Relaxed structures from a DFT study of B on N's site at the perfect screw dislocation in BN (F-43m)

They can include metastable forms and reference structures, such as a clean host or a free molecule. Learned potentials proposed many of the starting structures, and made any amorphous part.

The defect in the dipole's cell (B289N287, charge +2), relaxed in r2SCAN:
576
Lattice="13.5706 -12.5353 1.2763 13.1723 12.5353 -1.2763 0 0 10.2107" pbc="T T T"
N 7.886 5.986 -0.606
B 9.381 6.477 -0.478
N 9.384 8.028 -0.459
N 10.877 3.883 -0.355
N 16.778 6.034 -0.353
B 18.258 6.564 -0.427
N 15.311 3.936 -0.271
B 12.35 4.418 -0.311
B 16.775 4.48 -0.324
N 12.344 5.983 -0.336
B 13.817 6.521 -0.309
N 13.811 8.087 -0.283
B 10.863 8.557 -0.341
B 15.283 8.625 -0.275
N 10.859 10.128 -0.256
N 13.87 1.826 -0.156
B 15.318 2.374 -0.19
N 15.264 10.192 -0.195
B 12.322 10.672 -0.169
N 12.475 -0.291 0.03
N 16.866 -0.229 0.028
B 9.506 0.191 0.009
B 25.136 0.24 0.025
B 2.749 0.287 0.026
B 13.91 0.257 -0.017
B 16.922 -1.805 0.194
B 21.245 -0.498 0.165
N 8.152 -0.388 0.245
B 7.05 0.385 0.245
N 2.711 1.855 0.169
N 11.05 -2.402 0.252
B 4.165 2.398 0.252
N 4.164 3.954 0.341
N 19.948 -2.311 0.444
N 9.576 -4.487 0.456
B 19.957 -3.928 0.503
B 8.085 -1.86 0.482
N 7.131 1.862 0.507
B 22.014 2.356 0.487
N 22.014 3.893 0.518
B 5.642 4.472 0.458
B 7.134 6.524 0.601
B 21.546 -2.002 0.742
B 6.574 -3.896 0.77
N 6.572 -2.336 0.818
N 20.47 1.932 0.82
B 8.65 2.325 0.793
N 8.64 3.89 0.762
B 18.993 4.496 0.832
N 10.122 5.966 0.843
N 19.007 6.036 0.802
N 5.085 -4.416 0.869
B 20.294 0.496 0.924
N 17.523 3.962 0.941
B 10.129 4.403 0.865
B 11.602 6.494 0.92
B 16.033 6.551 0.946
N 11.597 8.059 0.947
B 17.51 2.414 1.036
N 13.098 3.907 0.998
B 14.563 4.449 0.994
N 14.56 6.012 0.968
N 16.029 8.113 0.969
B 13.07 8.596 1.005
B 3.554 -1.804 1.086
N 11.659 1.797 1.078
N 16.072 1.858 1.111
B 13.113 2.34 1.079
N 13.054 10.165 1.086
B 14.516 10.708 1.124
N 10.29 -0.322 1.342
N 14.669 -0.259 1.3
N 25.862 -0.285 1.254
N 3.498 -0.232 1.257
N 19.067 -0.186 1.35
B 11.715 0.223 1.264
B 0.567 0.261 1.297
B 4.925 0.323 1.335
B 16.1 0.293 1.257
B 23.133 0.297 1.317
B 14.708 -1.828 1.431
N 11.872 -10.733 1.473
B 13.341 -10.184 1.472
B 13.269 -3.935 1.549
N 13.256 -2.373 1.469
N 17.702 -2.317 1.546
B 10.299 -1.88 1.526
N 4.908 1.88 1.527
N 13.307 -8.626 1.555
B 14.78 -8.084 1.56
N 14.77 -6.524 1.587
B 11.805 -6.031 1.632
B 16.244 -5.988 1.611
N 11.8 -4.476 1.604
N 16.24 -4.422 1.586
B 17.713 -3.895 1.629
B 19.168 -1.786 1.593
N 22.793 1.743 1.58
B 10.332 -8.116 1.687
N 10.323 -6.566 1.709
N 8.838 -2.421 1.703
B 6.369 2.408 1.709
N 19.216 -6.507 1.756
B 8.83 -3.95 1.775
N 6.39 3.945 1.782
N 20.706 -4.44 1.863
B 21.244 4.457 1.891
N 7.885 5.996 1.944
B 7.326 -5.993 1.955
N 7.33 -4.444 1.961
B 22.206 -3.969 2.043
B 7.886 4.433 1.951
N 22.214 -2.398 2.088
B 19.711 2.457 2.149
N 19.744 3.973 2.065
B 9.374 6.496 2.07
B 18.257 6.566 2.128
N 9.371 8.06 2.086
B 4.335 -3.892 2.205
N 9.427 1.776 2.225
N 10.877 3.885 2.198
B 12.35 4.419 2.242
B 16.774 4.481 2.232
N 12.343 5.985 2.217
N 16.778 6.036 2.2
B 13.817 6.523 2.244
B 10.852 8.577 2.21
N 4.316 -2.324 2.285
B 23.691 -1.891 2.292
B 5.788 -1.793 2.253
N 18.263 1.899 2.316
B 10.893 2.313 2.279
N 15.311 3.937 2.282
N 13.81 8.088 2.27
B 15.282 8.626 2.278
N 10.842 10.144 2.294
N 13.87 1.826 2.397
B 15.317 2.374 2.365
N 15.262 10.193 2.358
B 12.308 10.68 2.386
N 1.303 -0.258 2.536
N 23.691 -0.311 2.494
N 5.696 -0.206 2.537
B 13.909 0.257 2.535
B 18.265 0.349 2.513
N 12.474 -0.291 2.582
N 16.86 -0.225 2.581
B 9.506 0.191 2.561
B 25.144 0.24 2.582
B 2.748 0.288 2.581
N 14.082 -10.706 2.71
B 15.54 -10.162 2.745
B 12.502 -1.857 2.721
B 16.921 -1.801 2.745
N 2.711 1.855 2.723
B 11.137 -10.199 2.82
N 15.522 -8.6 2.827
N 14.018 -4.45 2.836
B 15.486 -3.91 2.83
N 11.05 -2.402 2.805
N 15.469 -2.343 2.75
N 8.152 -0.388 2.798
B 7.049 0.386 2.798
B 4.165 2.399 2.806
N 11.077 -8.653 2.905
B 12.565 -8.107 2.863
B 16.992 -8.063 2.881
N 12.549 -6.552 2.887
N 16.989 -6.503 2.909
B 14.026 -6.011 2.863
B 11.054 -3.956 2.892
N 4.164 3.955 2.894
B 9.575 -6.03 3.033
B 18.467 -5.982 2.985
N 9.577 -4.487 3.008
N 18.466 -4.415 2.962
N 19.947 -2.325 3.002
B 8.085 -1.86 3.035
B 5.642 4.474 3.011
B 19.946 -3.903 3.059
N 7.13 1.863 3.059
B 21.98 2.362 3.089
N 22.005 3.897 3.07
N 8.082 -6.537 3.162
B 7.131 6.531 3.152
B 6.574 -3.895 3.323
B 21.443 -1.845 3.304
N 20.484 1.89 3.342
B 8.649 2.327 3.344
N 8.64 3.893 3.313
N 5.084 -4.414 3.422
N 6.572 -2.336 3.371
B 10.127 4.407 3.414
B 18.994 4.499 3.386
N 10.119 5.974 3.39
N 19.005 6.04 3.359
N 21.517 -0.352 3.451
N 13.098 3.907 3.55
N 17.521 3.965 3.497
B 14.563 4.449 3.547
N 14.56 6.013 3.52
B 11.599 6.499 3.47
B 16.033 6.551 3.499
N 11.592 8.066 3.497
N 16.028 8.113 3.522
B 3.552 -1.804 3.64
B 20.392 0.414 3.556
N 11.658 1.796 3.63
B 13.112 2.34 3.631
B 17.511 2.416 3.587
B 13.066 8.6 3.556
N 13.047 10.168 3.639
N 16.069 1.859 3.664
B 14.51 10.709 3.677
N 25.85 -0.284 3.811
N 3.496 -0.232 3.811
B 11.714 0.223 3.817
B 22.87 0.226 3.821
B 16.097 0.292 3.808
N 10.29 -0.322 3.894
N 14.666 -0.259 3.852
N 19.067 -0.194 3.859
B 0.556 0.262 3.855
B 4.924 0.323 3.889
N 11.869 -10.733 4.025
B 13.337 -10.184 4.029
N 13.255 -2.373 4.021
B 14.706 -1.828 3.983
N 13.306 -8.626 4.108
B 14.779 -8.085 4.113
N 14.769 -6.524 4.139
N 16.237 -4.424 4.139
B 13.269 -3.936 4.101
N 17.693 -2.319 4.099
B 10.299 -1.881 4.078
B 19.153 -1.787 4.127
N 4.907 1.879 4.08
B 10.327 -8.117 4.245
B 11.804 -6.032 4.186
B 16.243 -5.989 4.163
N 11.8 -4.476 4.157
B 17.709 -3.896 4.18
N 22.793 1.784 4.154
N 10.321 -6.566 4.261
N 19.215 -6.506 4.308
B 8.83 -3.949 4.328
N 8.838 -2.421 4.255
B 6.369 2.407 4.262
N 6.39 3.945 4.334
N 20.701 -4.437 4.417
B 21.242 4.455 4.446
B 7.324 -5.99 4.51
N 7.329 -4.442 4.514
B 7.885 4.433 4.502
N 7.884 5.994 4.495
B 22.192 -3.944 4.594
N 19.748 3.959 4.612
B 9.373 6.495 4.618
N 9.372 8.055 4.636
N 22.193 -2.39 4.657
B 19.715 2.431 4.69
N 10.876 3.884 4.747
B 18.257 6.566 4.681
B 4.334 -3.891 4.758
N 4.315 -2.323 4.838
B 5.787 -1.793 4.806
N 9.426 1.776 4.777
B 10.892 2.313 4.83
N 15.31 3.937 4.835
B 12.349 4.419 4.792
B 16.774 4.482 4.783
N 12.343 5.986 4.767
N 16.778 6.036 4.754
B 13.816 6.523 4.795
N 13.809 8.089 4.821
B 10.849 8.579 4.759
B 15.281 8.626 4.83
B 23.66 -1.87 4.85
N 13.869 1.826 4.95
N 18.266 1.89 4.863
B 15.317 2.374 4.916
N 10.838 10.146 4.851
N 15.261 10.193 4.91
B 12.3 10.683 4.937
N 23.637 -0.307 5.042
B 18.275 0.337 5.049
N 1.296 -0.258 5.09
N 12.473 -0.291 5.135
N 5.696 -0.206 5.09
N 16.861 -0.228 5.127
B 9.505 0.191 5.114
B 25.082 0.237 5.125
B 2.743 0.287 5.134
B 13.908 0.257 5.087
N 14.076 -10.707 5.264
B 15.536 -10.163 5.299
N 15.466 -2.344 5.302
B 12.501 -1.857 5.274
B 16.915 -1.802 5.293
N 2.708 1.854 5.276
B 11.096 -10.204 5.384
N 15.52 -8.601 5.38
B 12.558 -8.108 5.417
B 16.991 -8.065 5.434
N 12.548 -6.55 5.44
B 14.024 -6.011 5.415
N 14.016 -4.45 5.389
B 11.053 -3.956 5.445
B 15.484 -3.911 5.382
N 11.049 -2.402 5.357
N 8.152 -0.388 5.35
B 7.049 0.385 5.351
B 4.163 2.397 5.358
N 4.162 3.953 5.446
N 11.076 -8.647 5.459
N 16.988 -6.505 5.462
B 18.466 -5.983 5.537
N 18.463 -4.417 5.516
B 9.574 -6.03 5.586
N 9.576 -4.487 5.561
B 19.943 -3.904 5.611
N 19.942 -2.33 5.563
B 8.085 -1.86 5.588
N 7.13 1.862 5.611
B 22.004 2.35 5.609
N 22.006 3.898 5.625
B 5.64 4.471 5.563
N 8.08 -6.537 5.716
B 7.131 6.523 5.704
B 6.574 -3.895 5.877
N 6.572 -2.336 5.924
B 21.437 -1.857 5.891
N 20.489 1.875 5.885
B 8.649 2.326 5.896
N 8.64 3.889 5.865
B 18.997 4.489 5.934
N 10.122 5.964 5.939
N 19.007 6.034 5.91
N 5.084 -4.414 5.976
N 17.522 3.961 6.048
B 10.128 4.403 5.964
B 11.6 6.495 6.02
N 11.596 8.062 6.047
B 20.392 0.406 6.15
B 17.513 2.411 6.133
N 13.097 3.907 6.102
B 14.563 4.449 6.099
N 14.559 6.012 6.072
B 16.033 6.551 6.051
N 16.028 8.113 6.074
B 13.068 8.598 6.107
B 3.551 -1.804 6.192
N 21.501 -0.375 6.186
N 11.658 1.796 6.182
N 16.07 1.857 6.215
B 13.112 2.34 6.183
N 13.049 10.168 6.19
B 14.511 10.708 6.228
N 10.29 -0.322 6.447
N 14.666 -0.26 6.404
N 25.829 -0.283 6.362
N 3.495 -0.233 6.363
N 19.052 -0.199 6.4
B 11.714 0.223 6.369
B 22.863 0.21 6.388
B 0.543 0.261 6.405
B 4.923 0.322 6.441
B 16.097 0.291 6.354
B 14.704 -1.828 6.535
N 11.855 -10.732 6.581
B 13.323 -10.188 6.581
N 13.254 -2.373 6.573
B 10.299 -1.881 6.631
N 4.907 1.878 6.632
N 13.303 -8.627 6.66
B 14.776 -8.087 6.666
N 14.768 -6.525 6.692
B 11.803 -6.031 6.738
B 16.241 -5.99 6.716
N 11.799 -4.476 6.71
N 16.235 -4.425 6.692
B 13.268 -3.936 6.654
B 17.707 -3.899 6.731
N 17.689 -2.323 6.652
B 19.14 -1.788 6.666
N 22.792 1.784 6.712
B 10.327 -8.115 6.796
N 10.321 -6.564 6.815
N 8.838 -2.421 6.808
B 6.368 2.405 6.814
N 19.214 -6.51 6.861
B 8.83 -3.95 6.881
N 6.389 3.941 6.887
N 20.703 -4.449 6.972
B 21.249 4.448 6.991
N 7.885 5.984 7.048
B 7.325 -5.993 7.063
N 7.329 -4.443 7.067
B 22.201 -3.975 7.146
B 7.885 4.428 7.055
N 22.208 -2.427 7.221
B 19.719 2.422 7.231
N 19.752 3.949 7.162
B 9.38 6.475 7.168
B 18.258 6.564 7.231
N 9.385 8.019 7.183
B 4.334 -3.892 7.31
N 9.426 1.775 7.33
N 10.876 3.883 7.301
B 12.349 4.418 7.345
B 16.774 4.48 7.333
N 12.343 5.984 7.32
N 16.778 6.035 7.305
B 13.816 6.522 7.348
B 10.859 8.56 7.31
N 4.315 -2.324 7.39
B 23.669 -1.887 7.408
B 5.788 -1.793 7.358
N 18.268 1.886 7.413
B 10.893 2.312 7.383
N 15.31 3.936 7.386
N 13.81 8.088 7.373
B 15.282 8.625 7.382
N 10.854 10.135 7.402
N 13.87 1.826 7.502
B 15.317 2.374 7.467
N 15.263 10.193 7.462
B 12.313 10.675 7.488
N 1.293 -0.258 7.64
N 23.631 -0.311 7.623
N 5.696 -0.207 7.642
B 13.908 0.257 7.639
B 18.265 0.336 7.586
N 12.474 -0.291 7.688
N 16.858 -0.229 7.679
B 9.506 0.19 7.667
B 25.086 0.235 7.679
B 2.743 0.287 7.685
N 14.072 -10.708 7.816
B 12.502 -1.856 7.827
B 16.912 -1.804 7.844
N 2.708 1.853 7.828
B 11.097 -10.207 7.931
B 15.533 -10.165 7.85
N 15.519 -8.602 7.932
N 14.016 -4.45 7.942
B 15.483 -3.912 7.934
N 11.05 -2.402 7.91
N 15.464 -2.345 7.855
N 8.152 -0.388 7.903
B 7.049 0.384 7.903
B 4.163 2.397 7.91
N 11.077 -8.647 8.012
B 12.558 -8.108 7.969
B 16.989 -8.066 7.986
N 12.548 -6.55 7.993
N 16.987 -6.507 8.015
B 14.023 -6.012 7.968
B 11.053 -3.956 7.998
N 4.162 3.952 7.999
B 9.574 -6.031 8.139
B 18.465 -5.988 8.089
N 9.576 -4.487 8.114
N 18.463 -4.422 8.068
N 19.953 -2.347 8.125
B 8.085 -1.86 8.14
B 22.027 2.337 8.134
B 5.64 4.468 8.116
B 19.943 -3.922 8.163
N 7.13 1.862 8.164
N 22.009 3.889 8.175
N 8.081 -6.54 8.268
B 7.131 6.512 8.258
B 6.574 -3.896 8.429
B 21.464 -1.961 8.437
N 20.506 1.846 8.427
B 8.65 2.325 8.45
N 8.64 3.888 8.42
N 5.084 -4.416 8.528
N 6.572 -2.336 8.476
B 10.129 4.401 8.521
B 18.997 4.49 8.481
N 10.123 5.961 8.498
N 19.008 6.033 8.46
N 17.523 3.96 8.598
N 14.56 6.012 8.625
B 11.602 6.491 8.575
B 16.033 6.55 8.603
N 11.598 8.056 8.602
N 16.028 8.112 8.626
B 3.553 -1.805 8.744
B 20.375 0.412 8.738
N 11.659 1.796 8.736
B 13.113 2.34 8.736
B 17.512 2.414 8.681
N 13.098 3.907 8.655
B 14.563 4.449 8.652
B 13.071 8.595 8.66
N 13.056 10.165 8.742
N 16.072 1.857 8.767
B 14.517 10.707 8.78
N 21.511 -0.456 8.911
N 25.836 -0.285 8.916
N 3.496 -0.232 8.914
N 19.045 -0.202 8.944
B 11.715 0.223 8.922
B 16.097 0.293 8.905
N 10.29 -0.322 9
N 14.668 -0.259 8.958
B 22.924 0.211 8.952
B 0.554 0.262 8.956
B 4.925 0.322 8.993
N 11.857 -10.733 9.135
B 13.327 -10.188 9.132
N 13.255 -2.373 9.127
B 14.706 -1.828 9.089
N 13.304 -8.627 9.213
B 14.777 -8.087 9.218
N 14.769 -6.525 9.245
N 16.237 -4.426 9.245
B 13.269 -3.935 9.207
N 17.688 -2.325 9.202
B 10.299 -1.881 9.184
B 19.134 -1.805 9.219
N 4.908 1.878 9.184
B 10.33 -8.117 9.346
B 11.804 -6.031 9.29
B 16.242 -5.991 9.268
N 11.8 -4.476 9.263
B 17.707 -3.901 9.283
N 22.798 1.77 9.256
N 10.321 -6.565 9.368
N 19.214 -6.514 9.414
B 8.83 -3.95 9.434
N 8.838 -2.422 9.361
B 6.369 2.406 9.367
N 6.39 3.942 9.44
N 20.708 -4.464 9.525
B 21.254 4.447 9.539
B 7.327 -5.994 9.613
N 7.33 -4.444 9.619
B 7.886 4.428 9.61
B 22.224 -4.03 9.693
N 22.245 -2.524 9.747
N 19.753 3.956 9.708
B 19.707 2.448 9.798
B 4.335 -3.892 9.862
N 4.316 -2.324 9.942
B 5.788 -1.793 9.91
N 9.427 1.775 9.884
B 10.893 2.312 9.937
B 23.697 -1.93 9.958
N 18.268 1.89 9.965
B 18.256 0.347 10.133
N 1.302 -0.257 10.19
N 23.644 -0.316 10.192
N 5.697 -0.206 10.194
N 14.077 -10.707 10.368
B 15.538 -10.164 10.402
N 15.47 -2.343 10.41
B 12.502 -1.856 10.38
B 11.109 -10.206 10.478
N 15.521 -8.601 10.484
B 12.561 -8.108 10.52
B 16.991 -8.065 10.539
N 12.549 -6.551 10.545
B 14.025 -6.011 10.52
N 14.018 -4.449 10.495
B 15.486 -3.911 10.488
N 11.079 -8.65 10.565
N 16.989 -6.504 10.568
B 18.468 -5.987 10.642
N 18.469 -4.414 10.62
B 11.054 -3.956 10.55
B 9.576 -6.031 10.69
N 8.083 -6.542 10.82
